According to B2GP-PLYP-D3(BJ)//ωB97X-D3(BJ), gaseous RuF3⁺ (triplet, cation of: ruthenium trifluoride) (remark: a ground state's spin is unsure) has an electronic energy of the quintet relative to the triplet of 0.02 eV.
According to PBE0-D3(BJ)//ωB97X-D3(BJ), gaseous RuS2 (name: ruthenium disulfide) (remark: a ground state's spin is unsure) has an electronic energy of the quintet relative to the triplet of -0.01 eV.
At the PBE0-D3(BJ)//ωB97X-D3(BJ) level, gaseous RuCl(CO)⁺ (triplet, cation of: carbonylchlororuthenium) shows an electronic energy of the quintet relative to the triplet of 0.29 eV.
According to PBE0-D3(BJ)//ωB97X-D3(BJ), gaseous WCl(OH) (name: chloro(hydroxo)tungsten) (remark: a ground state's spin is unsure) has an electronic energy of the quintet relative to the triplet of -0.09 eV.
At the PBE0-D3(BJ)//ωB97X-D3(BJ) level, gaseous CrCl3⁺ (triplet, cation of: chromium trichloride) shows an electronic energy of the quintet relative to the triplet of 0.70 eV.
According to PBE0-D3(BJ)//ωB97X-D3(BJ), gaseous ZrCp⁻ (triplet, anion of: (cyclopentadienyl)zirconium) has an electronic energy of the quintet relative to the triplet of 0.17 eV.
According to ωB97M-V//ωB97X-D3(BJ), gaseous RuHF2⁺ (triplet, cation of: difluorohydridoruthenium) has an electronic energy of the quintet relative to the triplet of 0.23 eV.
At the ωB97M-V//ωB97X-D3(BJ) level, gaseous MoCl(CO)2⁺ (triplet, cation of: dicarbonylchloromolybdenum) (remark: a ground state's spin is unsure) shows an electronic energy of the quintet relative to the triplet of 0.10 eV.
According to ωB97M-V//ωB97X-D3(BJ), gaseous Mo(O)Me⁻ (triplet, anion of: methyloxomolybdenum) (remark: a ground state's spin is unsure) has an electronic energy of the quintet relative to the triplet of 0.10 eV.
According to PBE0-D3(BJ)//ωB97X-D3(BJ), gaseous WCp⁻ (triplet, anion of: (cyclopentadienyl)tungsten) (remark: a ground state's spin is unsure) has an electronic energy of the quintet relative to the triplet of 0.20 eV and an electronic energy of the septet relative to the triplet of 0.04 eV.
At the r2SCAN-D4//ωB97X-D3(BJ) level, gaseous Ru(dmpd)⁻ (triplet, anion of: (2,4-dimethylpentadienyl)ruthenium) shows an electronic energy of the quintet relative to the triplet of 0.38 eV.
At the B2GP-PLYP-D3(BJ)//ωB97X-D3(BJ) level, gaseous TaI2⁻ (triplet, anion of: tantalum diiodide) (remark: a ground state's spin is unsure) shows an electronic energy of the quintet relative to the triplet of 0.29 eV.
At the r2SCAN-D4//ωB97X-D3(BJ) level, gaseous WH2Cl⁺ (triplet, cation of: chlorodihydridotungsten) shows an electronic energy of the quintet relative to the triplet of 0.28 eV.
At the PBE0-D3(BJ)//ωB97X-D3(BJ) level, gaseous WF(NH2) (name: amidofluorotungsten) (remark: a ground state's spin is unsure) shows an electronic energy of the quintet relative to the triplet of -0.26 eV.
According to PBE0-D3(BJ)//ωB97X-D3(BJ), gaseous MoOBr⁻ (triplet, anion of: bromooxomolybdenum) (remark: a ground state's spin is unsure) has an electronic energy of the quintet relative to the triplet of -0.15 eV.
At the PBE0-D3(BJ)//ωB97X-D3(BJ) level, gaseous V(SH)2⁺ (triplet, cation of: bis(sulfanyl)vanadium) shows an electronic energy of the quintet relative to the triplet of 0.60 eV.